Computed values

## monoclinic magnesium cadmium sulfide Mg2CdS3 (space group Cc)
r²SCAN results
mean distance d_avg of the 4 nearest atoms from the Cd site: 2.546 angstrom

## B8 aluminium phosphide, P = 2 GPa
HSE12s results
calculated band gap E_g: 0.00 eV
measured: AlP (zinc blende, F-43m) at ambient pressure: band gap = 2.43 eV (298 K)